{"formula": "orthorhombic Cd3Se2Te", "sg": "#36", "case": "Sb dopant on a Se site, 1 out of 12", "xc": "PBE0", "computed E_gap (HOMO-LUMO) [eV]": 1.044, "net spin magnetisation per cell [μ_B]": 1, "maximum site-projected spin moment [μ_B]": 0.239}
{"formula": "monoclinic ordered In0.2Ga0.4Al0.4N", "sg": "#8", "case": "neutral N-site vacancy (next to 3 Ga and 1 In), 30-atom supercell", "xc": "LDA", "computed E_gap (HOMO-LUMO) [eV]": 0.000}
{"formula": "orthorhombic Sb2SSeI2", "sg": "#31", "case": "Si dopant on a Sb site (5-fold site), 1 out of 8", "xc": "HSEsol", "computed E_gap (HOMO-LUMO) [eV]": 0.881, "net spin magnetisation per cell [μ_B]": 1, "maximum site-projected spin moment [μ_B]": 0.227}
{"formula": "triclinic TeSe5", "sg": "#1", "case": "neutral Se-site vacancy (site 2 of 5), 30-atom supercell", "xc": "GGA-PBE", "remark": "doubtful", "computed E_gap (HOMO-LUMO) [eV]": 0.000}
{"formula": "monoclinic ordered CdS0.125Se0.875", "sg": "#6", "case": "As dopant on a Se site (site 6 of 7), 14.3% As doping", "xc": "LDA", "computed E_gap (HOMO-LUMO) [eV]": 0.000}
{"formula": "MoSeTe", "sg": "P3m1", "case": "neutral Te vacancy (site 1 of 4), 36-atom cell", "xc": "optB88-vdW", "computed E_gap (HOMO-LUMO) [eV]": 0.000}
{"formula": "InGa4P2As3", "sg": "R3m", "xc": "revTPSS", "computed E_gap (HOMO-LUMO) [eV]": 0.148}
{"formula": "In5AlSb6", "sg": "Pmm2", "case": "neutral In-on-Sb antisite (site 3 of 4), 24-atom cell", "xc": "HSE06+D3(BJ)", "remark": "doubtful: the moment doesn't fit the electron count, so bands are partly filled on this k-mesh", "computed E_gap (HOMO-LUMO) [eV]": 0.000, "net spin magnetisation per cell [μ_B]": 0.500, "maximum site-projected spin moment [μ_B]": 0.080}
{"formula": "rhombohedral ordered Sn0.2Si0.3Ge0.5", "sg": "#160", "case": "Ga dopant on a Sn site (site 2 of 2), 25% Ga doping", "xc": "rev-vdW-DF2", "computed E_gap (HOMO-LUMO) [eV]": 0.000}
{"formula": "hexagonal BaScGeH", "sg": "#187", "case": "Sr dopant on a Ba site, 1 out of 8", "xc": "GGA-PBEsol", "computed E_gap (HOMO-LUMO) [eV]": 0.000}
{"formula": "trigonal ordered W0.5Mo0.5S1.5Te0.5", "sg": "#156", "case": "Cl dopant on a S site (site 1 of 3), 16.7% Cl doping", "xc": "rSCAN", "computed E_gap (HOMO-LUMO) [eV]": 0.000}
{"formula": "Ge7Si", "sg": "R3m", "case": "neutral Ge vacancy (site 4 of 7), 32-atom cell", "xc": "optB88-vdW", "computed E_gap (HOMO-LUMO) [eV]": 0.000}
{"formula": "rhombohedral ordered Ga0.5Al0.5As0.25Sb0.75", "sg": "#160", "case": "Sn dopant on a Sb site (site 3 of 3), 16.7% Sn doping", "xc": "PW91", "computed E_gap (HOMO-LUMO) [eV]": 0.000}
{"formula": "tetragonal ordered AlSb0.5P0.5", "sg": "#115", "case": "neutral Al on the Sb site, 32-atom supercell", "xc": "GGA-PBE", "remark": "doubtful: the moment doesn't fit the electron count, so bands are partly filled on this k-mesh", "computed E_gap (HOMO-LUMO) [eV]": 0.000}
{"formula": "Sr2CuTeO6", "sg": "I4/m", "xc": "TPSS", "computed E_gap (HOMO-LUMO) [eV]": 0.543}
{"formula": "monoclinic Sn2Ge5Si5", "sg": "#6", "case": "Sb dopant on a Si site (site 3 of 5), 1 out of 10", "xc": "GGA-PBEsol", "computed E_gap (HOMO-LUMO) [eV]": 0.000}
{"formula": "B20 CoSi", "sg": "#198", "case": "Zn dopant on a Co site, 1 out of 16", "xc": "GGA-PBE", "remark": "doubtful: the moment doesn't fit the electron count, so bands are partly filled on this k-mesh", "computed E_gap (HOMO-LUMO) [eV]": 0.000}
{"formula": "chalcopyrite AgGaSe2", "case": "Sb dopant on a Se site, 1 out of 20", "xc": "GGA-PBE", "computed E_gap (HOMO-LUMO) [eV]": 0.000}
{"formula": "trigonal ordered MoS1.5Te0.5", "sg": "#156", "case": "neutral S-site vacancy (site 2 of 3), 24-atom supercell", "xc": "GGA-PBEsol", "computed E_gap (HOMO-LUMO) [eV]": 0.000}
{"formula": "Bi3SbSeTe5", "sg": "P1", "case": "Ti substituting for Bi (next to 1 Se and 5 Te), 1 in 9", "xc": "PBEsol0", "computed E_gap (HOMO-LUMO) [eV]": 1.331, "net spin magnetisation per cell [μ_B]": 1, "maximum site-projected spin moment [μ_B]": 0.837}
{"formula": "orthorhombic In6PAs3Sb2", "sg": "#25", "xc": "LDA", "computed E_gap (HOMO-LUMO) [eV]": 0.000}
{"formula": "rhombohedral ordered Sn0.2Si0.8C", "sg": "#160", "case": "neutral Li at an interstitial site, 30-atom supercell", "xc": "HSE06", "computed E_gap (HOMO-LUMO) [eV]": 0.000, "maximum site-projected spin moment [μ_B]": 0.022}
{"formula": "YSc2N3", "sg": "P-3m1", "case": "neutral Y-on-Sc antisite (site 2 of 3), 36-atom cell", "xc": "optB86b-vdW", "computed E_gap (HOMO-LUMO) [eV]": 0.000}
{"formula": "rhombohedral ordered SnSe0.5Te0.5", "sg": "#166", "case": "In dopant on a Sn site, 1 out of 14", "xc": "GGA-PBEsol", "computed E_gap (HOMO-LUMO) [eV]": 0.000}
{"formula": "trigonal In2GaAs3", "sg": "#156", "xc": "LDA", "computed E_gap (HOMO-LUMO) [eV]": 0.000}
{"formula": "trigonal GaAl2As2P", "sg": "#156", "case": "neutral As on the Al site (next to 3 As and 1 P), 24-atom supercell", "xc": "r²SCAN", "computed E_gap (HOMO-LUMO) [eV]": 0.064}
{"formula": "Ti3Al", "sg": "P63/mmc", "case": "Ta substituting for Ti, under -2.25% of biaxial strain in the (0001) plane, 1 in 18", "xc": "GGA-PBEsol", "computed E_gap (HOMO-LUMO) [eV]": 0.000}
{"formula": "trigonal TiSnS3Se", "sg": "#156", "case": "neutral Se on the Ti site, 24-atom supercell", "xc": "LDA", "computed E_gap (HOMO-LUMO) [eV]": 0.144}
{"formula": "rock-salt YN", "case": "Zr dopant on an Y site, 25% Zr doping", "xc": "r²SCAN", "computed E_gap (HOMO-LUMO) [eV]": 0.000}
{"formula": "SnSi2", "sg": "P3m1", "case": "neutral Si interstitial, 24-atom cell", "xc": "r²SCAN", "computed E_gap (HOMO-LUMO) [eV]": 0.049}
{"formula": "trigonal ordered W0.5Mo0.5SSe", "sg": "#156", "case": "neutral Se on the Mo site, biaxially strained by -1.5% in the (0001) plane, cell of 24 atoms", "xc": "HSEsol", "computed E_gap (HOMO-LUMO) [eV]": 0.386}
{"formula": "CuInSTe", "sg": "I212121", "case": "Sn substituting for In, 25% Sn", "xc": "revPBE", "computed E_gap (HOMO-LUMO) [eV]": 0.000}